First-principles data

formula; symmetry; functional; result
In4Rh2Sc3; P-6; r2SCAN meta-GGA; "Sc 3d PDOS at EF (states/eV/Sc atom) 0.54; Rh 4d PDOS at EF (states/eV/Rh atom) 0.42; In 5s PDOS at EF (states/eV/In atom) 0.022; In 5p PDOS at EF (states/eV/In atom) 0.32"
CeLiCs2Cl6; Fm-3m; HSE06 hybrid DFT; calculated energy band gap 4.83 eV